Simulation summary

LiH3O2 (C2/m), -1.5% biaxial strain in the (001) plane; r2SCAN+D3(BJ); CBM effective mass: 0.55 m₀
Ag2SiSe3 (Cc, No. 9); DFT (PBEsol); CBM effective mass: 0.21 m₀
CI4 (carbon tetraiodide) (Fdd2, No. 43); r2SCAN+D3(BJ); CBM effective mass: 0.59 m₀
Ge3SiC4 (P-6m2, No. 187), under uniaxial strain of +2% in the [11-20] direction; GLLB-SC; CBM effective mass: 0.46 m₀
Li2O (Pnma), +3% biaxial strain in the (100) plane; AM05; CBM effective mass: 0.73 m₀
C22H18O2 (P-1, No. 2); DFT-LDA (remark: doubtful); CBM effective mass: 6.76 m₀
K5CuAs2 (R-3m, No. 166); DFT-LDA; CBM effective mass: 0.17 m₀
SnHf2S2Se4 (P3m1); r2SCAN+rVV10; CBM effective mass: 0.46 m₀
GaAl4N5 (I4/m); WC; CBM effective mass: 0.45 m₀
C24F16N2 (P21/c, No. 14); HSE06+D3(BJ); CBM effective mass: 6.76 m₀
Ca3MgTe4O16 (C2); r2SCAN meta-GGA; CBM effective mass: 0.47 m₀
C6H6N2O4Se (Cc, No. 9); r2SCAN+D4; CBM effective mass: 4.42 m₀